Computed values

DFT (PBEsol) gives the (11-20) surface of PdNi in P3m1 (7.9 Å film) a N(E) within ~0.2 eV of E_F of 1.663 states/eV per atom, a spin polarization P close to the Fermi level of -67.73 % and a highest spin moment of any atom of 0.889 μB. mBEEF predicts that a tetragonal Ba₂InO₄(001) slab in No. 139 (slab thickness = 13.1 Å) has a N(E) within ~0.2 eV of E_F of 1.161 states/eV per atom. HSE06+D3(BJ) gives tetragonal Nb₂Te in No. 129 a N(E) within ~0.2 eV of E_F of 0.608 states/eV per atom. DFT (PBEsol) predicts that tetragonal V₄Fe₅Ga in No. 123 has a N(E) within ~0.2 eV of E_F of 1.081 states/eV per atom, a spin polarization P close to the Fermi level of 59.23 % and a highest spin moment of any atom of 0.955 μB.